Q: What does HSE06 ΔSCF on r²SCAN geometries give for C on O's site next to Mg on Al's site in alpha-Al2O3 (R-3c) (charge +1, atom: Mg with 5 O at 1.88 to 2.16 Å and 1 C at 2.13 Å, part of the defect) (remark: such values missed their lab check, which had only other elements; the frozen core may make Mg's shifts 10 to 20% too large)?
A: The Mg 2p core-level shift with respect to Mg_Al in the -1 charge state is 1.04 eV.

Task: estimate the r²SCAN ΔSCF result for the Mg(Hf)–Y(Hf) pair in monoclinic hafnium oxide (charge -1, atom: Mg with 7 O at 2.03 to 2.29 Å, part of the defect) (remark: such values missed their lab check, which had only other elements; the frozen core may make Mg's shifts 10 to 20% too large).
Answer: Mg 2p core-level shift with respect to Mg_Hf in the -2 charge state 0.48 eV, initial-state contribution to the Mg 2p core-level shift relative to substitutional Mg on the Hf site in charge state -2 0.48 eV and core-hole screening contribution to the Mg 2p binding-energy shift with respect to substitutional Mg_Hf with charge -2 0.00 eV